monoclinic BaSrYWO6 [#3] was studied in r²SCAN+U, where its electrons per atom (filled shells, O 2p) equals 5.0 and its band centre from the valence band top (filled shells, O 2p) equals -4.15 eV. Within r2SCAN meta-GGA, hexagonal Y3Ni2In3 [#189] is found to have an electrons per atom (filled shells, In 5p) of 2.3 and a band centre from the Fermi level (filled shells, In 5p) of -2.29 eV. Within r²SCAN+rVV10, SrIn(BF4)F2 [P1] is found to have an electrons per atom (filled shells, In 5s) of 1.8, a band centre from the valence band top (filled shells, In 5s) of -1.17 eV, an electrons per atom (filled shells, In 5p) of 0.5, a band centre from the valence band top (filled shells, In 5p) of -2.56 eV, an electrons per atom (filled shells, B 2p) of 0.8 and a band centre from the valence band top (filled shells, B 2p) of -7.97 eV. rhombohedral HfHTeBr [#160] was studied in r²SCAN+rVV10, where its electrons per atom (filled shells, Te 5p) equals 4.3, its band centre from the valence band top (filled shells, Te 5p) equals -2.05 eV, its electrons per atom (filled shells, Br 4p) equals 5.2 and its band centre from the valence band top (filled shells, Br 4p) equals -4.41 eV. rhombohedral ZnHfF6 [#148] was studied in r2SCAN meta-GGA, where its electrons per atom (filled shells, Zn 3d) equals 10, its band centre from the valence band top (filled shells, Zn 3d) equals -2.14 eV, its electrons per atom (filled shells, Hf 5d) equals 1.4, its band centre from the valence band top (filled shells, Hf 5d) equals -3.08 eV, its electrons per atom (filled shells, F 2p) equals 5.6 and its band centre from the valence band top (filled shells, F 2p) equals -2.19 eV. Within r2SCAN meta-GGA, TlPd(SO4)2 [P-1] is found to have an electrons per atom (filled shells, S 3p) of 1.2, a band centre from the valence band top (filled shells, S 3p) of -6.84 eV, an electrons per atom (filled shells, O 2p) of 4.8 and a band centre from the valence band top (filled shells, O 2p) of -3.71 eV. Within r2SCAN meta-GGA, Pd2PtTe4 [C2/m] is found to have an electrons per atom (filled shells, Te 5p) of 4.1 and a band centre from the Fermi level (filled shells, Te 5p) of -3.84 eV. C10H10N4O6Zn [P21/c] was studied in r²SCAN+rVV10, where its electrons per atom (filled shells, N 2p) equals 3.3, its band centre from the valence band top (filled shells, N 2p) equals -4.28 eV, its electrons per atom (filled shells, H 1s) equals 0.6 and its band centre from the valence band top (filled shells, H 1s) equals -6.44 eV. Within r2SCAN meta-GGA, orthorhombic VCoB [#63] is found to have an electrons per atom (filled shells, V 3d) of 3.9, a band centre from the Fermi level (filled shells, V 3d) of -2.82 eV, an electrons per atom (filled shells, Co 3d) of 7.7, a band centre from the Fermi level (filled shells, Co 3d) of -3.08 eV, an electrons per atom (filled shells, B 2p) of 2.7 and a band centre from the Fermi level (filled shells, B 2p) of -5.11 eV. Within r²SCAN+rVV10, monoclinic Rb2PbGeBr6 [#14] is found to have an electrons per atom (filled shells, Rb 4p) of 6.0, a band centre from the valence band top (filled shells, Rb 4p) of -10.55 eV, an electrons per atom (filled shells, Pb 6s) of 1.9, a band centre from the valence band top (filled shells, Pb 6s) of -7.47 eV, an electrons per atom (filled shells, Pb 6p) of 1.4 and an electrons per atom (filled shells, Ge 4s) of 1.9. IrTeSe4 [C2/m] was studied in r²SCAN+rVV10, where its electrons per atom (filled shells, Ir 5d) equals 7.7, its band centre from the Fermi level (filled shells, Ir 5d) equals -3.17 eV, its electrons per atom (filled shells, Te 5s) equals 1.9, its band centre from the Fermi level (filled shells, Te 5s) equals -12.22 eV, its electrons per atom (filled shells, Te 5p) equals 3.3 and its electrons per atom (filled shells, Se 4p) equals 4.3. Within r2SCAN meta-GGA, triclinic ordered Sr1.5Ca1.5Ru2O7 [#1] is found to have an electrons per atom (filled shells, Ru 4d) of 5.9, a band centre from the Fermi level (filled shells, Ru 4d) of -4.17 eV, an electrons per atom (filled shells, O 2p) of 5.1 and a band centre from the Fermi level (filled shells, O 2p) of -4.30 eV. Within r2SCAN meta-GGA, orthorhombic Ti8CoAl2 [#71] is found to have an electrons per atom (filled shells, Ti 3d) of 2.9, a band centre from the Fermi level (filled shells, Ti 3d) of -1.46 eV, an electrons per atom (filled shells, Co 3d) of 7.8, a band centre from the Fermi level (filled shells, Co 3d) of -2.64 eV, an electrons per atom (filled shells, Al 3p) of 2.7 and a band centre from the Fermi level (filled shells, Al 3p) of -2.40 eV. Within r2SCAN meta-GGA, orthorhombic Li2ZnN2H2 [#60] is found to have an electrons per atom (filled shells, Zn 3d) of 10, a band centre from the valence band top (filled shells, Zn 3d) of -5.61 eV, an electrons per atom (filled shells, N 2p) of 4.8, a band centre from the valence band top (filled shells, N 2p) of -2.88 eV, an electrons per atom (filled shells, H 1s) of 0.4 and a band centre from the valence band top (filled shells, H 1s) of -5.64 eV. Within r²SCAN+U, orthorhombic KVF4 [#33] is found to have an electrons per atom (filled shells, K 3p) of 6.0, a band centre from the valence band top (filled shells, K 3p) of -12.15 eV, an electrons per atom (filled shells, V 3d) of 2.9, a band centre from the valence band top (filled shells, V 3d) of -2.34 eV, an electrons per atom (filled shells, F 2p) of 5.6 and a band centre from the valence band top (filled shells, F 2p) of -4.64 eV. hexagonal Hf6MnBi2 [#189] was studied in r2SCAN meta-GGA, where its electrons per atom (filled shells, Bi 6p) equals 3.6 and its band centre from the Fermi level (filled shells, Bi 6p) equals -3.88 eV. monoclinic SrIrZn3 [#12] was studied in r2SCAN meta-GGA, where its electrons per atom (filled shells, Ir 5d) equals 8.7, its band centre from the Fermi level (filled shells, Ir 5d) equals -2.41 eV, its electrons per atom (filled shells, Zn 3d) equals 10 and its band centre from the Fermi level (filled shells, Zn 3d) equals -7.47 eV. AgCu2Se3 [Cc] was studied in r2SCAN meta-GGA, where its electrons per atom (filled shells, Ag 4d) equals 9.7, its band centre from the Fermi level (filled shells, Ag 4d) equals -3.94 eV, its electrons per atom (filled shells, Cu 3d) equals 9.5, its band centre from the Fermi level (filled shells, Cu 3d) equals -2.73 eV, its electrons per atom (filled shells, Se 4p) equals 4.7 and its band centre from the Fermi level (filled shells, Se 4p) equals -3.01 eV. monoclinic C12H8CoN2O6 [#15] was studied in r²SCAN+rVV10, where its electrons per atom (filled shells, C 2p) equals 2.4, its band centre from the valence band top (filled shells, C 2p) equals -6.19 eV, its electrons per atom (filled shells, O 2p) equals 4.6 and its band centre from the valence band top (filled shells, O 2p) equals -4.65 eV. monoclinic Sr3La2PuTe6 [#12] was studied in r²SCAN+rVV10, where its electrons per atom (filled shells, La 5d) equals 2.2, its electrons per atom (filled shells, La 4f) equals 0.2, its band centre from the Fermi level (filled shells, La 4f) equals -2.53 eV, its electrons per atom (filled shells, Pu 6d) equals 2.0, its electrons per atom (filled shells, Pu 5f) equals 5.7 and its band centre from the Fermi level (filled shells, Pu 5f) equals -0.68 eV. quadruple perovskite BiMn7O12 [#8] was studied in r²SCAN+U, where its electrons per atom (filled shells, O 2p) equals 5.1 and its band centre from the Fermi level (filled shells, O 2p) equals -4.42 eV. cubic CaLaAuGa [#216] was studied in r2SCAN meta-GGA, where its electrons per atom (filled shells, La 5d) equals 2.4, its band centre from the Fermi level (filled shells, La 5d) equals -2.16 eV, its electrons per atom (filled shells, La 4f) equals 0.2, its band centre from the Fermi level (filled shells, La 4f) equals -1.60 eV, its electrons per atom (filled shells, Au 5d) equals 9.7 and its band centre from the Fermi level (filled shells, Au 5d) equals -4.54 eV. monoclinic NiRu3Sb8 [#10] was studied in r2SCAN meta-GGA, where its electrons per atom (filled shells, Ni 3d) equals 8.9, its band centre from the Fermi level (filled shells, Ni 3d) equals -2.64 eV, its electrons per atom (filled shells, Ru 4d) equals 7.6, its band centre from the Fermi level (filled shells, Ru 4d) equals -2.60 eV, its electrons per atom (filled shells, Sb 5s) equals 1.7 and its band centre from the Fermi level (filled shells, Sb 5s) equals -9.72 eV. Within r2SCAN meta-GGA, rhombohedral LiOsF6 [#148] is found to have an electrons per atom (filled shells, Os 5d) of 4.9, a band centre from the valence band top (filled shells, Os 5d) of -4.39 eV, an electrons per atom (filled shells, F 2p) of 5.5 and a band centre from the valence band top (filled shells, F 2p) of -4.05 eV.